We ran r2SCAN+rVV10 with HSE06 band edges on Cl vacancy in C7H6Cl2N4 (P21/c) (site 4e at 0.21 0.54 0.84) and found that its number of singly occupied orbitals in the +1 charge state is 0.00, its number of singly occupied orbitals in the 0 charge state is 1 and its number of singly occupied orbitals in the -1 charge state is 0.00.
We ran r2SCAN+rVV10 with HSE06 band edges on the indium vacancy in InScTe$_{3}$ (Cmc2$_{1}$) (remark: further charges may be stable) and found that its number of singly occupied orbitals in the +1 charge state is 0.00, its number of singly occupied orbitals in the -1 charge state is 0.00, its number of singly occupied orbitals in the -2 charge state is 1 and its number of singly occupied orbitals in the -3 charge state is 0.00.
We ran r2SCAN+rVV10 with HSE06 band edges on Zn vacancy in CdZn3Te4 (P-43m) (remark: further charges may be stable) and found that its number of singly occupied orbitals in the -1 charge state is 1 and its number of singly occupied orbitals in the -2 charge state is 0.00.
When Cu on In's site in Cu2InAlSe4 (I-42m) is calculated with r2SCAN with HSE06 band edges, the number of singly occupied orbitals in the 0 charge state is 2 and the number of singly occupied orbitals in the -2 charge state is 0.00.
When a chlorine dopant on an oxygen site in C$_{9}$H$_{5}$CrNO$_{4}$ (P2$_{1}$/c) (site 4e at 0.45 0.62 0.05) is calculated with r2SCAN+rVV10 with HSE06 band edges, the number of singly occupied orbitals in the +1 charge state is 0.00, the number of singly occupied orbitals in the 0 charge state is 1 and the number of singly occupied orbitals in the -1 charge state is 0.00.
We ran r2SCAN with HSE06 band edges on N on O's site in Mg3ZnO4 (Cm) (site 2a at 0.3 0 0.3) and found that its number of singly occupied orbitals in the +2 charge state is 1, its number of singly occupied orbitals in the +1 charge state is 2, its number of singly occupied orbitals in the 0 charge state is 1 and its number of singly occupied orbitals in the -1 charge state is 0.00.
When a carbon dopant on an oxygen site in PtO$_{2}$N$_{2}$ (R-3m) is calculated with r2SCAN+rVV10 with HSE06 band edges (remark: further charges may be stable), the number of singly occupied orbitals in the 0 charge state is 0.00 and the number of singly occupied orbitals in the -1 charge state is 1.
When an yttrium antisite on the zirconium site in ZrY$_{2}$CaO$_{6}$ (R3) is calculated with r2SCAN with HSE06 band edges (remark: further charges may be stable), the number of singly occupied orbitals in the 0 charge state is 1 and the number of singly occupied orbitals in the -1 charge state is 0.00.
When interstitial H in Ba2TeSe2 (I4/mmm) is calculated with r2SCAN+rVV10 with HSE06 band edges, the number of singly occupied orbitals in the +1 charge state is 0.00, the number of singly occupied orbitals in the 0 charge state is 1 and the number of singly occupied orbitals in the -1 charge state is 0.00.
When Ge on Pd's site in PdGeS3 (C2/m) is calculated with r2SCAN+rVV10 with HSE06 band edges (remark: further charges may be stable), the number of singly occupied orbitals in the +2 charge state is 0.00, the number of singly occupied orbitals in the +1 charge state is 1 and the number of singly occupied orbitals in the 0 charge state is 0.00.
When a phosphorus antisite on the aluminum site in AlGaP$_{2}$ (P-4m2) is calculated with r2SCAN with HSE06 band edges, the number of singly occupied orbitals in the +2 charge state is 0.00, the number of singly occupied orbitals in the +1 charge state is 1, the number of singly occupied orbitals in the 0 charge state is 0.00 and the number of singly occupied orbitals in the -1 charge state is 1.
When an oxygen dopant on a selenium site in Sb$_{4}$P$_{6}$Se$_{18}$ (P2$_{1}$/c) (site 4e at 0.43 0.14 0.38) is calculated with r2SCAN+rVV10 with HSE06 band edges (remark: further charges may be stable), the number of singly occupied orbitals in the +1 charge state is 1, the number of singly occupied orbitals in the 0 charge state is 0.00 and the number of singly occupied orbitals in the -2 charge state is 0.00.
When the bismuth vacancy in alpha-Ti$_{4}$Bi$_{2}$O$_{11}$ is calculated with r2SCAN with HSE06 band edges, the number of singly occupied orbitals in the +1 charge state is 2 and the number of singly occupied orbitals in the -3 charge state is 0.00.
We ran r2SCAN with HSE06 band edges on a fluorine dopant on a selenium site in wurtzite BeSe (P6$_{3}$mc) and found that its number of singly occupied orbitals in the +1 charge state is 0.00, its number of singly occupied orbitals in the 0 charge state is 1 and its number of singly occupied orbitals in the -1 charge state is 0.00.
When a barium antisite on the gold site in Au$_{2}$Sr$_{4}$BaO$_{8}$ (I4/mmm) is calculated with r2SCAN with HSE06 band edges (remark: further charges may be stable), the number of singly occupied orbitals in the 0 charge state is 1 and the number of singly occupied orbitals in the -1 charge state is 0.00.
When an antimony dopant on a tin site in SnHfO$_{4}$ (Cmmm) is calculated with r2SCAN with HSE06 band edges, the number of singly occupied orbitals in the +1 charge state is 0.00, the number of singly occupied orbitals in the 0 charge state is 1 and the number of singly occupied orbitals in the -1 charge state is 0.00.
We ran r2SCAN with HSE06 band edges on Ag_i in AgSnO(PO4) (C2/c, No. 15) (remark: further charges may be stable) and found that its number of singly occupied orbitals in the +1 charge state is 0.00 and its number of singly occupied orbitals in the 0 charge state is 1.
We ran r2SCAN+rVV10 with HSE06 band edges on a gallium antisite on the sulfur site in GaYS$_{3}$ (Ama2) (site 4b at 0.25 0.07 0.71) and found that its number of singly occupied orbitals in the +3 charge state is 0.00, its number of singly occupied orbitals in the +1 charge state is 0.00, its number of singly occupied orbitals in the 0 charge state is 1, its number of singly occupied orbitals in the -1 charge state is 0.00 and its number of singly occupied orbitals in the -2 charge state is 1.
We ran r2SCAN with HSE06 band edges on a magnesium antisite on the titanium site in TiMg$_{3}$BaN$_{4}$ (Cm) (remark: further charges may be stable) and found that its number of singly occupied orbitals in the -1 charge state is 1 and its number of singly occupied orbitals in the -2 charge state is 0.00.
We ran r2SCAN+rVV10 with HSE06 band edges on Al on Mg's site in La2MgZnTe5 (Cmc21) (remark: further charges may be stable) and found that its number of singly occupied orbitals in the +1 charge state is 0.00 and its number of singly occupied orbitals in the 0 charge state is 1.
We ran r2SCAN with HSE06 band edges on a lithium dopant on a zinc site in ZnBaP$_{2}$O$_{7}$ (P-1) (remark: further charges may be stable) and found that its number of singly occupied orbitals in the 0 charge state is 1 and its number of singly occupied orbitals in the -1 charge state is 0.00.
We ran r2SCAN with HSE06 band edges on Mn on In's site in RbIn5S8 (C2/m) (site 4i at 0.15 0 0.42) and found that its number of singly occupied orbitals in the +3 charge state is 3, its number of singly occupied orbitals in the +1 charge state is 3, its number of singly occupied orbitals in the 0 charge state is 4 and its number of singly occupied orbitals in the -1 charge state is 5.
When the sulfur vacancy in SnBaS$_{3}$ (Pnma) (site 4c at 0.34 0.25 0.5) is calculated with r2SCAN+rVV10 with HSE06 band edges, the number of singly occupied orbitals in the +2 charge state is 0.00, the number of singly occupied orbitals in the +1 charge state is 1 and the number of singly occupied orbitals in the 0 charge state is 0.00.
We ran r2SCAN with HSE06 band edges on a nickel dopant on a gallium site in GaBi$_{25}$O$_{39}$ (P1) and found that its number of singly occupied orbitals in the +3 charge state is 0.00, its number of singly occupied orbitals in the +2 charge state is 5, its number of singly occupied orbitals in the 0 charge state is 3, its number of singly occupied orbitals in the -1 charge state is 2 and its number of singly occupied orbitals in the -3 charge state is 0.00.